{"formula": "bixbyite In2O3", "sg": "Ia-3, No. 206", "case": "Zn-N pair (Zn_In–N_O), S = 1/2 center of charge +3 and roughly C1 symmetry, on the In site coordinated by 6 O at 2.19 Å on average", "xc": "HSE06", "net spin on all the In atoms [electrons]": 0.03, "net spin on all the N atoms [electrons]": 0.59, "net spin on all the O atoms [electrons]": 0.35, "net spin on all the Zn atoms [electrons]": 0.03}